DFT results

crystal & space group & case & functional & calculated energy band gap [eV] \\
\hline
orthorhombic B$_{3}$N$_{2}$As & C222 & at the lattice parameters of B$_{3}$N$_{2}$P & evGW@r²SCAN & 1.83 \\